When oxygen interstitial (O_i) in a-InGaZnO4 quenched at a rate of 270 K/ps (at a site where it rests at charge 0 as a peroxide ion, with O bonded to Zn at 2.02 Å, Ga at 2.06 Å, and O bonded to Ga at 1.98 Å, Zn at 2.03 Å) is calculated with HSE06 hybrid DFT (remark: a learned potential made the glass; not checked against measurements, and a related check on crystals missed; a single hole may be bound too weakly; one site in one model; includes a lasting rearrangement of the glass), the transition level below conduction band (0/-1) is 1.09 eV, the transition level below conduction band (-1/-2) is 1.34 eV, the transition level above valence band (0/-1) is 1.55 eV and the transition level above valence band (-1/-2) is 1.29 eV.